Calculations on an Nb(110) substrate with a pseudomorphic V coating with rev-vdW-DF2 (remark: the same calculation in r2SCAN+rVV10 missed its lab check on wetting) yield a film growth energy per atom for ML 1 with unstrained bulk metal as the reference (negative sign = wetting) of 0.37 eV, an energy cost per atom of growing monolayer 2 from strain-free bulk metal of -0.04 eV, an energy cost per atom of growing monolayer 3 from strain-free bulk metal of 0.11 eV, a change in surface energy on adding the first monolayer, relative to the bulk metal of 0.77 J/m^2 and a subsurface burial energy of the first monolayer, per atom (negative if burial is favored) of -0.25 eV.